Simulation summary

Formula  Case  Method  Remark  Activation barrier (from the adsorbed state) [eV]  Transition-state energy (relative to the separated reactants) [eV]
amorphous SiO2 with 4.1 OH per nm², carrying the product of O-H* + Ru(tmm)(CO)3 → O-Ru(CO)3(tmm·H)*  reaction Ru(CO)3(tmm·H)* + H2 → RuH(CO)3(tmm·H)* + H* (with that H on an atom that held the fragment), 1.45 nm² cell  rev-vdW-DF2//r2SCAN+rVV10  not checked against measurements; one patch of a glass that a learned potential made; the slab has a lower form  1.28  1.19